Simulation summary

| Formula | Symmetry | Theory | Formation energy [eV atom⁻¹] |
|---|---|---|---|
| PbThF6 | P-6m2 | r²SCAN+rVV10 | -3.73 |
| HgRb2S2 | Pbam | r²SCAN+rVV10 | -1.01 |
| GeRh3 | Pm-3m | r²SCAN | -0.20 |
| As2MoSe2W | Amm2 | r²SCAN | -0.31 |